Calculated properties

With GGA-PBE, we obtain for Ga<sub>4</sub>C [R-3m] a volume of 19.8 Å³/atom.
With r2SCAN+D3(BJ)-ATM, we obtain for a neutral Ga vacancy (next to 1 Ga and 3 Se) in Ga<sub>2</sub>TeSe [P6<sub>3</sub>mc] (72-atom simulation cell, with respect to the elemental phases) (remark: doubtful: it includes the strain energy of another functional's geometry) a defect formation energy of 2.33 eV.
With WC, we obtain for cubic scandium fluoride (remark: doubtful) a hole mass (harmonic mean over directions) of 3.429 m_e.
Calculations on a neutral Co vacancy (site 1 of 2) in Co<sub>6</sub>MoTi [P-6m2] (24-atom simulation cell, with respect to the elemental phases) with GGA-PBEsol yield a defect formation energy of 2.23 eV.
With r²SCAN, we obtain for a (010) slab of BGaAlP<sub>3</sub> [Imm2] (slab thickness = 5.4 Å) a calculated band gap of 0.00 eV.
With GGA-PBEsol, we obtain for a (100) slab of AuRbS (approximately 10 Å thick, with In on the outermost Au sites) a mean distance to the nearest neighbour of 2.817 Å, a height between the outermost atoms of 8.398 Å and a distance from a replaced site to the nearest atom of the rest of the film of 2.678 Å.
Calculations on a neutral O vacancy (site 2 of 3) in Ba3Zr2O7 [I4/mmm] (24-atom cell) with r2SCAN+rVV10 (remark: doubtful) yield a net spin moment of the cell of 0.000 μB.
With r2SCAN+D3(BJ), we obtain for a neutral Sb-on-In antisite (site 3 of 3) in Al<sub>3</sub>In<sub>3</sub>AsSb<sub>5</sub> [Pmm2] (24-atom simulation cell, with respect to the elemental phases) (remark: doubtful: it includes the strain energy of another functional's geometry) a defect formation energy of 1.88 eV.